r2SCAN predicts that dry ice (CO$_2$) has a bulk modulus of 8 GPa. Measurements on it find a bulk modulus of 6.1 GPa (I).
r2SCAN predicts that Pt$_4$Ni$_3$ (I4/mmm, tetragonal) has a shear modulus of 97 GPa and a Young's modulus of 256 GPa.
r2SCAN+rVV10 gives TiAl$_2$S$_4$ (P3m1, trigonal) a formation energy of -1.32 eV per atom.
r2SCAN+rVV10 gives zincblende CdSe a magnetic moment of 0.00 μB per atom.
r2SCAN predicts that InNaS$_2$ (R-3m, rhombohedral) has an electronic permittivity by r2SCAN of 5.31.
r2SCAN+U predicts that MnCu$_3$O$_4$ (P-43m, cubic) has a gain of the lowest order found, collinear or not, over the try's own of 0.0 meV per magnetic atom, a gain of a non-collinear order with the crystal held of 0.0 meV per magnetic atom, a gain of a non-collinear order over the lowest collinear one of 0.0 meV per magnetic atom, a gain of a non-coplanar order over the lowest flat or collinear one of 0.0 meV per magnetic atom, a lead of the lowest order, collinear or not, over parallel spins of 0.0 meV per magnetic atom and a magnetisation with spins free to turn of 0.25 T.
r2SCAN gives Nb$_3$N (C2/m, monoclinic) a magnetic moment of 0.00 μB per atom.
r2SCAN predicts that BeCdO$_2$ (P4$_1$2$_1$2, tetragonal) has a formation energy of -2.00 eV per atom.